DFT results

r2SCAN+rVV10 gives K8PuO6 (space group R-3) a monolayer thickness excluding van der Waals radii of 5.26 Å, a layer strain upon isolation from the bulk of 0.8 %, a bulk interlayer spacing of 10.02 Å and a shortest interlayer contact of 4.94 Å.

DFT-r2SCAN gives dilute-limit Mn incorporation in ZnPtSc (space group Cmcm) (remark: it replaces Sc) a solution energy at the solubility limit of 0.02 eV, a ΔV of -4.2 Å³ per solute atom and a μ_solute of 4.2 Bohr magnetons.

DFT-r2SCAN gives double perovskite barium indium niobate(110) (top layer 2 O, then Ba2InNbO2) a surface energy per unit area of 1.37 J/m^2.

r2SCAN with HSE06 band edges predicts that an yttrium monovacancy in Y4C7 (space group P21/c) (4e site at (0.12, 0.04, 0.38), most favorable growth conditions for the defect) has a midgap formation energy of 4.50 eV.